Computed values

SnTiHfS₆ (No. 8)
functional: r2SCAN+D3(BJ)
formation energy from the elements: -1.3 eV/atom

Li₂Au₂La (No. 139)
functional: HSE06 hybrid DFT
formation energy from the elements: -0.6 eV/atom

NiCe (No. 221)
functional: OFR2
formation energy from the elements: -0.2 eV/atom
measured: NiCe (CrB type, Cmcm): formation enthalpy = -60.6 kJ/mol

Ta5W4Mo (P4/mmm)
functional: rev-vdW-DF2
formation energy from the elements: -0.1 eV/atom

RuY₂LiO₆ (No. 12)
functional: SevenNet-l3i5 (machine-learned potential)
formation energy from the elements: -2.4 eV/atom

CoCuRu (No. 25)
functional: r2SCAN meta-GGA
formation energy from the elements: 0.2 eV/atom

AlGa₅N₃As₃ (No. 8)
functional: GGA-PBEsol
formation energy from the elements: -0.3 eV/atom

Zr₂Nb₂Se₇Te (No. 6)
functional: r2SCAN+D3(BJ)
formation energy from the elements: -1.2 eV/atom

In₃PAs₂ (No. 119)
functional: r2SCAN+D3(BJ)
formation energy from the elements: -0.4 eV/atom

AlSe₂ (No. 205)
functional: rev-vdW-DF2
formation energy from the elements: -0.5 eV/atom

AuTi₅ (No. 12)
functional: GGA-PBEsol
formation energy from the elements: -0.2 eV/atom

Cu₂SrSiS₄ (No. 112)
functional: GGA-PBEsol
formation energy from the elements: -0.8 eV/atom

Ir₃Si₂ (No. 164)
functional: r2SCAN+rVV10
remark: doubtful: it includes the strain energy of another functional's geometry
formation energy from the elements: -0.7 eV/atom

Sn₄Cu₃ (No. 164)
functional: r2SCAN meta-GGA
formation energy from the elements: 0.1 eV/atom

RhTi₃ (No. 63)
functional: r2SCAN meta-GGA
formation energy from the elements: -0.5 eV/atom

AlCo₆Mg₅ (No. 71)
functional: mBEEF
remark: doubtful: it includes the strain energy of another functional's geometry
formation energy from the elements: 0.0 eV/atom

CoOsCaC₂ (No. 119)
functional: GGA-PBEsol
formation energy from the elements: 0.1 eV/atom

Ga₄MgCa (No. 191)
functional: r2SCAN meta-GGA
formation energy from the elements: -0.3 eV/atom

GaNi₂W (No. 123)
functional: MACE-MPA-0 (machine-learned potential)
formation energy from the elements: -0.2 eV/atom

Zn₂Au₃Cu₃Ba₈ (No. 42), Fmm2 chemical order, 100% hetero-pairs
functional: r2SCAN+SOC
remark: doubtful: it includes the strain energy of another functional's geometry
formation energy from the elements: -0.3 eV/atom

Bi₂SnBa (No. 63)
functional: HSE06 hybrid DFT
remark: doubtful: it includes the strain energy of another functional's geometry
formation energy from the elements: -0.5 eV/atom

Ti4PbN2 (Cmcm)
functional: GGA-PBEsol
formation energy from the elements: -1.1 eV/atom

MoVN₂ (No. 187)
functional: RPA@r2SCAN
formation energy from the elements: -0.8 eV/atom

MnRb₂CsO₄ (No. 121)
functional: GGA-PBEsol
formation energy from the elements: -1.7 eV/atom

SnAuPd₂ (No. 123)
functional: WC
formation energy from the elements: -0.4 eV/atom

Bi₂NiFeZr₄ (No. 6)
functional: r2SCAN meta-GGA
formation energy from the elements: -0.3 eV/atom

Cd₆Pb₂Se₇S (No. 8)
functional: HSE06 hybrid DFT
formation energy from the elements: -0.6 eV/atom

TiSnO₃ (No. 167)
functional: GGA-PBEsol
formation energy from the elements: -2.3 eV/atom

SrCdCu2As2 (P-3m1)
functional: SCAN
remark: doubtful: it includes the strain energy of another functional's geometry
formation energy from the elements: -0.5 eV/atom

Sn3Si13 (R3m)
functional: r2SCAN meta-GGA
formation energy from the elements: 0.1 eV/atom

GaCo₄Mn₃ (No. 123)
functional: r2SCAN meta-GGA
remark: doubtful: it includes the strain energy of another functional's geometry
formation energy from the elements: -0.2 eV/atom

Pt6Pd5Si (Cmmm)
functional: PET-OMat-S (machine-learned potential)
formation energy from the elements: -0.2 eV/atom